Computed values

Compound, Case, Theory, Remark, Result
"amorphous-phase HfO2, θ(F) = 6.7 nm⁻²", "ligand transfer F* + Al(CH3)3 → CH3* + AlF(CH3)2, which hands CH3 to a top Hf atom (originally bonded to 5 F and 1 O), cell area 1.19 nm²", ωB97M-V//r²SCAN+rVV10, "not checked against measurements; one patch of a glass that a learned potential made; the surface is metastable, as it has a lower form", "initial-state adsorption energy E_ads (negative values indicate binding) -1.21 eV; ΔEr from isolated reactants to desorbed products 0.15 eV; energy change from the separated reactants to the products as adsorbed, desorption not included -1.53 eV; E_des of the gaseous product 1.68 eV"
α-cristobalite SiO2(101) with 4.9 F per nm², "etch step (*O)2SiF2 + CHF3(g) → (*O)SiF3 + *OCHF2 (CHF3 breaking the Si-O back bond; once the site has reacted with 1 HF), 1.63 nm² cell", rev-vdW-DF2//r²SCAN+rVV10, not checked against measurements, "binding energy of the reactant to the surface (negative if bound) -0.21 eV; reaction energy from separated reactants to product 0.15 eV; ΔE_rxn (separated reactants → product, best site found) -0.11 eV"
"Si(111), with one H on each top Si atom", "etch step (*Si)SiCl3 + HF(g) → *SiH + SiCl3F(g) (HF breaking the last Si-Si back bond), 1.15 nm² cell", ωB97M-V//r²SCAN+rVV10, not checked against measurements, "initial-state adsorption energy E_ads (negative values indicate binding) -0.19 eV; ΔEr from isolated reactants to desorbed products -0.96 eV; energy change from the separated reactants to the products as adsorbed, desorption not included -1.14 eV; E_des of the gaseous product 0.18 eV"
bare rutile TiO2(110), "ligand transfer O* + NbF5 → O-NbF4* + F*, which hands F to a top Ti atom (originally bonded to 5 O), 1.15 nm² cell", HSE06-D3(BJ)//r²SCAN+rVV10, not checked against measurements; sensitive to the slab's thickness, "initial-state adsorption energy E_ads (negative values indicate binding) -1.96 eV; reaction energy from the separated reactants to the product -2.09 eV; ΔE_rxn (separated reactants → product, most favourable site found) -2.89 eV"